DFT results

We ran PBEsol (partly with r2SCAN force constants) + T-matrix and Boltzmann transport on a scandium-for-indium substitution (ScIn) in indium(III) arsenide (1 × 10²⁰ neutral defects per cubic centimeter) (remark: the same calculation in r2SCAN missed its lab check; the host's gap nearly or wholly closes in this functional) and found that its κL at 200 K is 17.2 W/(m·K), its κL at 400 K is 9.39 W/(m·K) and its κL at 600 K is 6.31 W/(m·K).

When an arsenic-for-oxygen substitution (AsO) in magnesia (uncharged, spin moment 1 μB per defect, 1e20 defects per cm³) is calculated with PBEsol (partly with r2SCAN force constants) + T-matrix and Boltzmann transport (remark: the same calculation in r2SCAN missed its lab check; leaves out scattering by the defect's spin or reorientation; sensitive to a small gap between the defect's levels), the κL at 200 K is 43.2 W/(m·K), the κL at 400 K is 25.9 W/(m·K) and the κL at 600 K is 18.1 W/(m·K).

When a gold-for-indium substitution (AuIn) in indium(III) phosphide (neutral charge state, spin moment 2 μB, defect density 1×10²⁰ cm⁻³) is calculated with HSE06 (partly with r2SCAN force constants) + T-matrix and Boltzmann transport (remark: the same calculation in r2SCAN missed its lab check; leaves out scattering by the defect's spin or reorientation; from a small supercell, whose images affect the defect strongly), the κL at 200 K is 14.3 W/(m·K), the κL at 400 K is 10.3 W/(m·K) and the κL at 600 K is 8.11 W/(m·K).

We ran r2SCAN + T-matrix and Boltzmann transport on a hydrogen-for-nitrogen substitution (HN) in indium(III) nitride (charge state +2, free-carrier scattering neglected, defect concentration 1 × 10²⁰ cm⁻³, directionally averaged) (remark: this method missed its lab check on dopants that give free carriers; the defect's scattering is probably a little low; rough, as an atom is too loosely held to be harmonic) and found that its κL at 200 K is 51.7 W/(m·K), its κL at 400 K is 31.9 W/(m·K) and its κL at 600 K is 23.6 W/(m·K).

When copper at an interstitial site (Cu_{i}) in gallium(III) arsenide (q = +1, n_def = 1 × 10²⁰ cm⁻³, no scattering by free carriers) is calculated with HSE06 (partly with r2SCAN force constants) + T-matrix and Boltzmann transport (remark: the same calculation in r2SCAN missed its lab check on dopants that give free carriers; the defect's scattering is probably a little low; rough, as it relaxed to another structure than r2SCAN's; that move may be an artifact of one k-point), the κL at 200 K is 32.3 W/(m·K), the κL at 400 K is 18.7 W/(m·K) and the κL at 600 K is 13.3 W/(m·K).

We ran PBEsol (partly with r2SCAN force constants) + T-matrix and Boltzmann transport on Y on C's site in 3C-SiC (space group F-43m) (charge +3, Y relaxed off the site, no free-carrier scattering, 1e20 defects/cm³) (remark: the same calculation in r2SCAN missed its lab check on dopants that give free carriers; the defect's scattering is probably a little low; may not be converged in the phonon mesh; from a small supercell, whose images affect the defect strongly) and found that its κL at 200 K is 175 W/(m·K), its κL at 400 K is 113 W/(m·K) and its κL at 600 K is 87.0 W/(m·K).

When a nitrogen-for-oxygen substitution (NO) in tetragonal rutile stannic oxide (charge state -1, free-carrier scattering neglected, defect concentration 1 × 10²⁰ cm⁻³, directionally averaged) is calculated with HSE06 (partly with r2SCAN force constants) + T-matrix and Boltzmann transport (remark: the same calculation in r2SCAN missed its lab check on dopants that give free carriers; the defect's scattering is probably a little low), the κL at 200 K is 74.7 W/(m·K), the κL at 400 K is 32.2 W/(m·K) and the κL at 600 K is 20.5 W/(m·K).

We ran HSE06 (partly with r2SCAN force constants) + T-matrix and Boltzmann transport on silver on a lattice site (AgSi) in silicon (q = +1, n_def = 1 × 10²⁰ cm⁻³, no scattering by free carriers) (remark: the same calculation in r2SCAN missed its lab check on dopants that give free carriers; may not be converged in the phonon mesh; rough, as its electronic state depends on the k-points; rough, as an atom is too loosely held to be harmonic; the force constants are rough) and found that its κL at 200 K is 45.0 W/(m·K), its κL at 400 K is 31.9 W/(m·K) and its κL at 600 K is 25.3 W/(m·K).